First-principles data

RPBE predicts that boron monoarsenide (BAs) (space group F4̄3m, No. 216) (isotropic in-plane tensile strain, (111) orientation, out-of-plane lattice spacing optimized) (remark: not checked against measurements) has an ideal biaxial strength (first maximum of the true stress) of 24.2 GPa and an engineering strain at the ideal biaxial strength of 18 %.
HSE06 on r²SCAN geometries gives LiTaO3 (space group R3c) (LiNbO3-type structure, in biaxial tension in (11-20), equal strains in the plane, free along its normal) (remark: not checked against measurements; in r2SCAN an instability sets in before the peak) a biaxial σ_ideal (est. at r2SCAN peak strain) of 16.3 GPa.
RPBE predicts that cadmium(II) telluride (CdTe) (space group F4̄3m, No. 216) (isotropic in-plane tensile strain, (100) orientation, out-of-plane lattice spacing optimized) (remark: not checked against measurements; in r2SCAN an instability sets in before the peak) has an ideal biaxial strength (first maximum of the true stress) of 6.62 GPa and an engineering strain at the ideal biaxial strength of 27 %.
GGA-PBEsol gives niobium trialuminide (NbAl₃) (space group I4/mmm, No. 139) (D0₂₂, isotropic in-plane tension of (110), free to relax along the normal) (remark: not checked against measurements; in r2SCAN an instability sets in before the peak) an ideal biaxial strength (first maximum of the true stress) of 24.5 GPa and an engineering strain at the ideal biaxial strength of 18 %.
GGA-PBEsol gives PtAl2 (space group Fm-3m) (fluorite-type structure, in biaxial tension in (110), equal strains in the plane, free along its normal) (remark: not checked against measurements; in r2SCAN an instability sets in before the peak) an ideal biaxial strength (first maximum of the true stress) of 4.92 GPa and an engineering strain at the ideal biaxial strength of 4.5 %.